First-principles data

Within DFT-r2SCAN, Sm2W3Si4 in P21/c (remark: 4f moments left out) is found to have a magnetic moment per atom of 0.00 μB/atom.
The (21-31) surface of Pr3HoO6 in R-3 was studied in DFT-r2SCAN, where its surface formation energy equals 1.20 J m-2.
The (0001) facet of Fe2Co3Ge in P-3m1, no. 164 was studied in RPBE, where its RPBE-calculated hydrogen adsorption energy ΔE_H* equals -0.39 eV.
The (001) facet of Fe5Pd7 in C2/m, no. 12 was studied in RPBE, where its RPBE-calculated hydrogen adsorption energy ΔE_H* equals -0.26 eV, its RPBE-calculated sulfur adsorption energy ΔE_S* equals -1.382 eV and its RPBE adsorption energy difference E_ads(H) − E_ads(S) equals 1.12 eV.
Interstitial N in CuGe12Si16P3 in P1 was studied in the study of a defect (r2SCAN, against HSE06's band edges), where its ΔH_f of the defect at E_F = E_VBM + E_g/2 in its most favorable growth limit equals 2.94 eV.
Within DFT-r2SCAN, Ba4Fe4O11 in P1 is found to have a shear modulus of 50 GPa and an elastic modulus (E) of 128 GPa.
Within DFT-r2SCAN, Zn3Ta2O8 in C2/c is found to have a separation between the STH level and the top of the valence band of 1.96 eV and an E_ST(h⁺) of 0.628 eV.
clinopyroxene CaZnGe2O6 in C2/c was studied in HSEsol, where its calculated band gap equals 4.56 eV.